Computed values

crystal & symmetry & method & remark & enthalpy of mixing ΔH$_{mix}$ from the R3m end members ZrMoS$_{4}$ and HfMoS$_{4}$ [meV/atom] \\
\hline
HfZrMo$_{2}$S$_{8}$ & Pm & r2SCAN+rVV10 & doubtful: it includes the strain energy of another functional's geometry & 0.085 \\